Computed values

Calculations on Hf2ZrSe4Te2 in C2/m (+3.6% biaxial strain in the (100) plane, other dimensions held) with PBE+D3(BJ) yield a ΔE vs. the undeformed cell of 16.19 meV atom⁻¹ and an average in-plane normal stress (+ tensile, − compressive) of 2.648 GPa.

With PBEsol, we obtain for As2 B5 P3 in R3m (uniaxial ε_[0001] = +3%, ε⊥ = 0) a ΔE vs. the undeformed cell of 12.58 meV atom⁻¹ and a stress along the uniaxial loading direction (positive for tension) of 10.68 GPa.

With SevenNet-l3i5 (machine-learned potential), we obtain for Si2CO6 in C2 (-1% uniaxial strain along [010]) a ΔE vs. the undeformed cell of 0.394 meV atom⁻¹ and a stress along the uniaxial loading direction (positive for tension) of -1.169 GPa.

With AM05, we obtain for As1 Ga1 P1 Tl1 in Pmm2 ((001) in-plane biaxial strain of +1.5%) a ΔE vs. the undeformed cell of 3.061 meV atom⁻¹ and an average in-plane normal stress (+ tensile, − compressive) of 1.259 GPa.

Calculations on A15 Ti3Ir (uniaxial ε_[111] = -2.4%, ε⊥ = 0) with PET-MAD-S 1.6 (machine-learned potential) yield a ΔE vs. the undeformed cell of 6.353 meV atom⁻¹ and a stress along the uniaxial loading direction (positive for tension) of -5.494 GPa.

Calculations on Na2CoGeO4 in Pmn21 (+1% biaxial strain in the (100) plane) with SevenNet-l3i5 (machine-learned potential) yield a ΔE vs. the undeformed cell of 1.114 meV atom⁻¹ and an average in-plane normal stress (+ tensile, − compressive) of 1.282 GPa.

Calculations on Al1 B2 N2 P1 in Cm ((001) in-plane biaxial strain of -1%) with r2SCAN+D3(BJ) yield a ΔE vs. the undeformed cell of 1.785 meV atom⁻¹ and an average in-plane normal stress (+ tensile, − compressive) of -2.333 GPa.

With PBE, we obtain for C2 K2 Pt1 in P-3m1 ((0001) in-plane biaxial strain of +2%) a ΔE vs. the undeformed cell of 1.591 meV atom⁻¹ and an average in-plane normal stress (+ tensile, − compressive) of 0.994 GPa.

With MACE-MPA-0 (machine-learned potential), we obtain for Hf5 N8 Sn1 in R-3m ((0001) in-plane biaxial strain of -2%) a ΔE vs. the undeformed cell of 11.45 meV atom⁻¹ and an average in-plane normal stress (+ tensile, − compressive) of -7.072 GPa.

Calculations on La2Sn2O7 in Fd-3m (-3% biaxial strain in the (001) plane) with PET-MAD-S 1.6+D3(BJ) (machine-learned potential) yield a ΔE vs. the undeformed cell of 22.63 meV atom⁻¹ and an average in-plane normal stress (+ tensile, − compressive) of -8.967 GPa.

With PBEsol, we obtain for ordered W0.5Mo0.5O3 in P4mm ((001) in-plane biaxial strain of -2%) a ΔE vs. the undeformed cell of 14.91 meV atom⁻¹ and an average in-plane normal stress (+ tensile, − compressive) of -8.168 GPa.

With MACE-MPA-0 (machine-learned potential), we obtain for CoPt2NiSi4 in Pm (-3% uniaxial strain along [001]) a ΔE vs. the undeformed cell of 5.843 meV atom⁻¹ and a stress along the uniaxial loading direction (positive for tension) of -4.536 GPa.